Simulation summary

rhombohedral BiInCdTe (No. 160) by DFT-LDA => formation energy from the elements -0.08 eV atom⁻¹
monoclinic Ru3Ta2 (No. 12) by RPA@r2SCAN => formation energy from the elements -0.15 eV atom⁻¹
hexagonal InPdPtY (No. 186) by DFT (PBEsol) => formation energy from the elements -0.91 eV atom⁻¹
monoclinic VAlSe4 (No. 10) by optB88-vdW (remark: doubtful: it includes the strain energy of another functional's geometry) => formation energy from the elements -0.69 eV atom⁻¹
rhombohedral TiMgCl6 (No. 148) by DFT (PBEsol) => formation energy from the elements -1.68 eV atom⁻¹
SrMg2Cd2 (I4/mmm) by HSE06 hybrid DFT => formation energy from the elements -0.21 eV atom⁻¹
monoclinic Al3Cu2CoNbScLi (No. 6) by PET-OMat-S (machine-learned potential) => formation energy from the elements -0.27 eV atom⁻¹
tetragonal Bi2AuCuAg4Te8 (No. 119) by r2SCAN meta-GGA => formation energy from the elements 0.02 eV atom⁻¹